DFT results

## SnP2Se6 [R3]
HSE06 with spin-orbit coupling results
offset of the smallest direct gap above the band gap from the HSE06 hybrid functional with spin-orbit interaction: 0.09 eV
valley splitting at the valence band maximum (HSE06): 31 meV
proportion of Rashba-type spin texture at the CB edge calculated with HSE06: 17 %

## STeTl [P1]
HSE06 with spin-orbit coupling results
offset of the smallest direct gap above the band gap from the HSE06 hybrid functional with spin-orbit interaction: 0.04 eV